1. an extra Cl atom in amorphous Ru37Ta37N26, in one cell, at the most stable site, with nearby atoms N 2.64, Ta 2.64, Ta 2.66, Ta 2.69, N 2.77, Ta 2.82, N 2.88, N 2.89, N 2.90, Ta 2.92, Ta 3.36 Å away, without zero-point energy: r2SCAN meta-GGA (remark: not checked against measurements; a learned potential made the glass) solution energy per atom at the most stable site relative to Cl2 gas -1.37 eV